First-principles data

HSE06-D3(BJ)//r2SCAN+rVV10 predicts that the reaction O-Si(OMe)3* + H2O → O-Si(OH)(OMe)2* + MeOH (co-reactant's ligand exchange; following O-H* + Si(OMe)4 → O-Si(OMe)3* + MeOH; the grafted Si is bonded to one O of the surface) on α-cristobalite SiO2(101) with 4.9 single silanols per nm² (1.63 nm² cell) (remark: not checked against measurements) has an adsorption energy prior to reaction (negative values indicate binding) of -0.75 eV, a reaction energy after byproduct desorption, relative to the separated reactants of 0.17 eV, an overall reaction energy at the most favourable site found (isolated reactants → isolated products) of 0.01 eV, a net energy change for adsorption plus surface reaction, starting from separated reactants and excluding product desorption of -0.42 eV and a desorption energy of the gas-phase product of 0.60 eV.